First-principles data

Crystal & Symmetry & System & Functional & Result \\
\hline
trigonal Zn$_3$SrBa$_3$F$_{14}$ & P31m & - & DFT-r2SCAN & formation energy per atom -3.54 eV atom⁻¹ \\
FrKI2 & R-3m & (10-10) surface, 9.0 Å film & DFT-HSE06 & valence band maximum below the vacuum level 5.73 eV \\
monoclinic Sn$_3$Mn$_2$O$_8$ (100) surface & C2/m & 10.0 Å slab & WC & total magnetic moment per atom 0.77 Bohr magnetons per atom \\
monoclinic InZnAgTe$_3$ & Cm & - & DFT-HSE06 & calculated VBM–CBM gap 1.00 eV \\
GaAl2N2As & P3m1 & neutral As vacancy (site 1 of 2), 48-atom cell & BEEF-vdW & average DOS within approximately ±0.4 eV of the Fermi level 0.135 states/eV per atom \\
wurtzite-stannite Cu$_2$MgSiS$_4$ & - & Re$_{\mathrm{Si}}$, substituted fraction x = 1/4 & DFT-r2SCAN & total spin magnetic moment of the cell 1 μ_B; largest atomic spin magnetic moment 0.493 μ_B \\
3R β-CuCNS & R3m & Ru substituting for Cu, 1 in 8 & PBEsol+DMFT & largest screened d-shell local moment in the paramagnetic phase 2.355 μ_B; highest instantaneous on-site magnetic moment of the d electrons 2.524 μ_B \\
tetragonal CrHf$_2$Si$_2$ & P4/mbm & Ti$_{\mathrm{Cr}}$, substituted fraction x = 1/6 & N12 & energy of substitution -0.67 eV \\